GaN (gallium nitride), Li replacing Ga complexed with Ca replacing Ga, charge -2, spin 1/2, about Cs symmetry, nucleus: Ga with 4 N at 1.90 to 1.96 Å, 1.9 Å from the atom with the most spin, mean of 2 alike; r2SCAN on HSE06 geometries; ⁶⁹Ga quadrupole coupling constant: -10.2 MHz; integrated spin magnetization in the atom's Voronoi volume: -0.007 electrons